First-principles data

r²SCAN+rVV10 gives rhombohedral Pa₃NaRb₃Se₈ (space group R3̄m, No. 166) a quadrupole coupling size (Na) of 0.760 MHz and a highest NQR line (Na) of 0.380 MHz. r2SCAN gives orthorhombic CuMg₂Sc (space group Cmcm, No. 63) a quadrupole coupling size (Mg) of 4.15 MHz, a highest NQR line (Mg) of 1.22 MHz, a field gradient Vzz (Cu) of 3.06 ×10²¹ V/m², a field gradient's asymmetry (Cu) of 0.36, a quadrupole coupling size (Cu) of 16.3 MHz and a highest NQR line (Cu) of 8.30 MHz. r2SCAN gives BaSrAuIn (space group Amm2) a quadrupole coupling size (Sr) of 36.2 MHz, a highest NQR line (Sr) of 5.97 MHz, a field gradient Vzz (In) of 8.07 ×10²¹ V/m², a field gradient's asymmetry (In) of 0.85, a quadrupole coupling size (In) of 151 MHz and a highest NQR line (In) of 23.6 MHz. r2SCAN predicts that rhombohedral Hf₃CoS₆ (space group R3̄, No. 148) has a quadrupole coupling size (S) of 4.86 MHz and a highest NQR line (S) of 2.49 MHz. r²SCAN+rVV10 gives monoclinic Zn₂Ba₃Sb₂As₂ (space group C2/m, No. 12) a quadrupole coupling size (Sb) of 473 MHz, a highest NQR line (Sb) of 136 MHz, a field gradient Vzz (As) of 5.96 ×10²¹ V/m², a field gradient's asymmetry (As) of 0.93, a quadrupole coupling size (As) of 44.8 MHz and a highest NQR line (As) of 25.4 MHz. r2SCAN predicts that Ca8Cu2Ga (space group Cm) has a quadrupole coupling size (Ga) of 11.7 MHz and a highest NQR line (Ga) of 5.86 MHz. r2SCAN predicts that monoclinic AgPd₂Sr₂ (space group C2/c, No. 15) has a quadrupole coupling size (Pd) of 188 MHz, a highest NQR line (Pd) of 51.5 MHz, a field gradient Vzz (Ag) of -8.91 ×10²¹ V/m² and a field gradient's asymmetry (Ag) of 0.18. r2SCAN gives HfNi2P2 (space group P-3m1) a quadrupole coupling size (Ni) of 13.0 MHz, a highest NQR line (Ni) of 6.51 MHz, a field gradient Vzz (P) of 0.21 ×10²¹ V/m² and a field gradient's asymmetry (P) of 0.00.